Calculated properties

Formula; Symmetry; Case; Theory; Remark; Result
gas-phase EI fragmentation C2H5 + e⁻ → [C2H4]⁺ + H + 2e⁻; -; parent molecule: ethyl radical; r²SCAN-D4//ωB97X-D3(BJ); not checked against measurements; thermodynamic threshold (T = 0 K) 11.93 eV
silicon carbide (SiC); P63mc, #186; substitutional V on the Si site at the (4,1) stacking fault on the (0001) plane, 4H polytype, Zhdanov stacking sequence running towards the silicon face, in the +1 charge state; PBEsol on rescaled r²SCAN geometries (VASP); "not checked against measurements; uncertain by about 0.005 eV from the potential step across the fault"; "energy change on moving the guest from a bulk cubic site on its lower-energy side of the polar fault to the site nearest the fault plane (negative if bound) 0.060 eV; energy change on moving the guest from a bulk cubic site on its lower-energy side of the polar fault to the lowest-energy site near the fault (negative if bound) 0.001 eV"
electron-impact ion-pair formation from gas-phase S(O)H giving SO⁺ and H⁻; -; -; CCSD(T)//ωB97X-D3(BJ); not checked against measurements; thermodynamic threshold (T = 0 K) 11.99 eV
wurtzite GaN with Sr on 4.17% of the cation sites and Sn on 4.17% of the cation sites; -; stress-free, one quasi-random Ga44Sr2Sn2N48 cell, single domain; DFT-PBEsol; the same calculation in r2SCAN+rVV10 missed its lab check; "d33 3.4 pm/V; d31 -1.7 pm/V; d15 -3.9 pm/V; thin-film piezoelectric coefficient d33,f along c, substrate-clamped 2.39 pm/V"